- monoclinic gallium oxide, Ag replacing Ga (Ag_Ga), charge -1, spin 1/2, on the Ga site with 6 O at a mean 2.00 Å, about C1 symmetry, nucleus: Ga with 4 O at 1.81 to 1.87 Å, 3.29 Å from the atom with the most spin: HSE06 (remark: the isotropic part lacks core polarization) ⁶⁹Ga A-tensor eigenvalue of least magnitude -10.6 MHz, ⁶⁹Ga principal hyperfine coupling constant (second largest in magnitude) -13.4 MHz, gallium-69 hyperfine parameter along the principal axis of strongest coupling -14.4 MHz
- gallium nitride, W replacing Ga (W_Ga), charge +2, spin 1/2, about Cs symmetry, nucleus: Ga with 4 N at 1.91 to 2.06 Å, 3.2 Å from the atom with the most spin, mean of 2 alike: HSE06 (remark: the isotropic part lacks core polarization) ⁶⁹Ga A-tensor eigenvalue of least magnitude 27.2 MHz, ⁶⁹Ga principal hyperfine coupling constant (second largest in magnitude) 27.7 MHz, gallium-69 hyperfine parameter along the principal axis of strongest coupling 31.3 MHz